Calculations on an In atom (with a share of the trapped electrons; neighbours O at 2.05, 2.14 and 2.18 Å; nearest metal In at 2.93 Å; 2.65 Å from the defect) at an O vacancy holding one H (charge -1; as H on metal; the missing O was bonded to 3 In and 1 Ga; nearest metals Ga at 2.0 Å, In at 2.2 Å, In at 2.3 Å, In at 2.7 Å and In at 3.0 Å) in low-density a-InGaZnO4 (ρ = 5.53 g/cm³) with r²SCAN (remark: a learned potential made the glass; metals trap two of the electrons, and in HSE06 such forms are almost never as stable as charge +1) yield a s-electron gain inside the atomic sphere vs. the same atom with no defect of 0.10.
Calculations on an In atom (with a share of the trapped electrons; neighbours O at 2.09, 2.17, 2.19 and 2.38 Å; nearest metal In at 2.78 Å; 2.77 Å from the defect) at interstitial H (charge -1; as a hydroxyl; nearest metals Zn at 2.4 Å, In at 2.6 Å, In at 2.8 Å, In at 2.9 Å and In at 3.1 Å) in amorphous phase of In-Ga-Zn-O with 5:1:6 cation stoichiometry with r²SCAN (remark: a learned potential made the glass; metals trap two of the electrons, and in HSE06 such forms are almost never as stable as charge +1; includes a lasting rearrangement of the glass) yield a s-electron gain inside the atomic sphere vs. the same atom with no defect of 0.11.
With r²SCAN, we obtain for a Zn atom (with a share of the trapped electrons; neighbours O at 1.99, 2.00 and 2.06 Å; nearest metal Ga at 2.43 Å; 1.84 Å from the defect) at an O vacancy (charge 0; the missing O was bonded to 2 Ga and 1 Zn; nearest metals Ga at 1.4 Å, Zn at 1.8 Å, Ga at 2.1 Å, Ga at 3.3 Å and Zn at 3.3 Å) in a-Ga-Zn-O (cation ratio Ga:Zn = 1:1) (remark: a learned potential made the glass) a s-electron gain inside the atomic sphere vs. the same atom with no defect of 0.08.
Calculations on a Zn atom (with a share of the trapped electrons; neighbours O at 1.99, 2.00 and 2.00 Å; nearest metal In at 2.59 Å; 4.65 Å from the defect) at interstitial H (charge -1; as a hydroxyl; nearest metals Zn at 2.4 Å, Zn at 2.7 Å, In at 2.7 Å, In at 2.7 Å and In at 2.8 Å) in amorphous phase of In-Ga-Zn-O with 1:3:6 cation stoichiometry with r²SCAN (remark: a learned potential made the glass; metals trap two of the electrons, and in HSE06 such forms are almost never as stable as charge +1; includes a lasting rearrangement of the glass) yield a s-electron gain inside the atomic sphere vs. the same atom with no defect of 0.06.
Calculations on a Ga atom (with a share of the trapped electrons; neighbours O at 1.89, 1.91 and 2.00 Å; nearest metal In at 2.76 Å; 1.65 Å from the defect) at an O vacancy (charge 0; the missing O was bonded to 1 In, 2 Ga and 1 Zn; nearest metals Ga at 1.6 Å, In at 1.7 Å, Ga at 2.5 Å, Zn at 2.6 Å and In at 3.8 Å) in amorphous phase of In-Ga-Zn-O with 1:2:1 cation stoichiometry with r²SCAN (remark: a learned potential made the glass) yield a s-electron gain inside the atomic sphere vs. the same atom with no defect of 0.10.
Calculations on an In atom (with a share of the trapped electrons; neighbours O at 2.18, 2.22, 2.24, 2.32 and 2.36 Å; nearest metal In at 2.90 Å; 6.36 Å from the defect) at interstitial H (charge -1; as a hydroxyl; nearest metals In at 2.7 Å, In at 2.9 Å, In at 2.9 Å, In at 3.0 Å and In at 3.2 Å) in In2O3 in the amorphous phase with r²SCAN (remark: a learned potential made the glass; the structure isn't a minimum in HSE06; it may ionize in a larger cell; metals trap two of the electrons, and in HSE06 such forms are almost never as stable as charge +1; includes a lasting rearrangement of the glass) yield a s-electron gain inside the atomic sphere vs. the same atom with no defect of 0.08.
Calculations on a Ga atom (with a share of the trapped electrons; neighbours O at 1.90, 1.92 and 1.95 Å; nearest metal Ga at 2.40 Å; 1.79 Å from the defect) at an O vacancy holding one H (charge -1; as H on metal; the missing O was bonded to 3 Ga; nearest metals Ga at 1.6 Å, Ga at 1.8 Å, Ga at 2.1 Å, Ga at 3.4 Å and Ga at 3.6 Å) in amorphous phase of In-Ga-Zn-O with 1:3:2 cation stoichiometry with r²SCAN (remark: a learned potential made the glass; metals trap two of the electrons, and in HSE06 such forms are almost never as stable as charge +1) yield a s-electron gain inside the atomic sphere vs. the same atom with no defect of 0.13.
With r²SCAN, we obtain for an In atom (with a share of the trapped electrons; neighbours O at 2.15, 2.29 and 2.39 Å; nearest metal Zn at 2.67 Å; 1.36 Å from the defect) at an O vacancy (charge 0; the missing O was bonded to 1 In, 1 Ga and 1 Zn; nearest metals In at 1.4 Å, Zn at 1.9 Å, Zn at 2.7 Å, Ga at 3.1 Å and In at 3.4 Å) in amorphous phase of In-Ga-Zn-O with 4:2:3 cation stoichiometry (remark: a learned potential made the glass) a s-electron gain inside the atomic sphere vs. the same atom with no defect of 0.26.
Calculations on a Zn atom (with a share of the trapped electrons; neighbours O at 1.96 and 2.01 Å; nearest metal Zn at 2.53 Å; 1.6 Å from the defect) at an O vacancy (charge 0; the missing O was bonded to 4 Zn; nearest metals Zn at 1.5 Å, Zn at 1.6 Å, Zn at 2.3 Å, Zn at 2.4 Å and Zn at 3.6 Å) in amorphous Ga-Zn oxide (Ga:Zn = 1:5) with r²SCAN (remark: a learned potential made the glass) yield a s-electron gain inside the atomic sphere vs. the same atom with no defect of 0.06.
With r²SCAN, we obtain for a Zn atom (with a share of the trapped electrons; neighbours O at 1.89, 1.98 and 2.06 Å; nearest metal Zn at 2.46 Å; 2.44 Å from the defect) at interstitial H (charge -1; as a hydroxyl; nearest metals Zn at 2.4 Å, Zn at 2.5 Å, Zn at 2.5 Å, Zn at 2.5 Å and Zn at 2.6 Å) in a-In-Zn-O (cation ratio In:Zn = 1:5) (remark: a learned potential made the glass; it may ionize in a larger cell; metals trap two of the electrons, and in HSE06 such forms are almost never as stable as charge +1) a s-electron gain inside the atomic sphere vs. the same atom with no defect of 0.09.
Calculations on an In atom (with a share of the trapped electrons; neighbours O at 2.15, 2.20, 2.31 and 2.42 Å; nearest metal In at 2.81 Å; 1.83 Å from the defect) at an O vacancy (charge 0; the missing O was bonded to 2 In and 2 Zn; nearest metals In at 1.3 Å, In at 1.8 Å, Zn at 2.3 Å, Zn at 2.7 Å and Ga at 3.5 Å) in amorphous phase of In-Ga-Zn-O with 2:1:1 cation stoichiometry with r²SCAN (remark: a learned potential made the glass; includes a lasting rearrangement of the glass) yield a s-electron gain inside the atomic sphere vs. the same atom with no defect of 0.08.
With r²SCAN, we obtain for an In atom (with a share of the trapped electrons; neighbours O at 2.16, 2.17 and 2.17 Å; nearest metal In at 2.93 Å; 3.91 Å from the defect) at interstitial H (charge -1; as a hydroxyl; nearest metals Zn at 2.5 Å, Zn at 2.5 Å, Zn at 2.6 Å, In at 2.6 Å and In at 2.6 Å) in a-In-Zn-O (cation ratio In:Zn = 1:1) (remark: a learned potential made the glass; metals trap two of the electrons, and in HSE06 such forms are almost never as stable as charge +1) a s-electron gain inside the atomic sphere vs. the same atom with no defect of 0.22.